First-principles data

PBEsol run on a-SiO2 surface at a coverage of 4.1 OH/nm², band of the N-C stretch of CH2 bonded to C and N (mixed with the N-C stretch of CH3 bonded to N; C-C stretch of CH3 bonded to C; the 2nd highest in wavenumber of 3 such; one mode per cell) at the reacting site before the step O-H* + O-Hf(NEtMe)3* → (O)2Hf(NEtMe)2* + HNEtMe (earlier: Hf(NEtMe)4 binds at O-H and loses NEtMe as HNEtMe), 1.5 nm² surface cell (remark: such values missed their lab check in r2SCAN+rVV10; one small patch, and a learned potential made the glass) finished: vibrational frequency in the harmonic approximation = 1130 1/cm